Computed values

LDA predicts that ordered Zr0.5Ti0.5AuIn2 (space group Cmmm) (remark: doubtful: it includes the strain energy of another functional's geometry) has an enthalpy of mixing ΔH_mix from the P4/mmm end members TiAuIn2 and ZrAuIn2 of 5.692 meV per atom.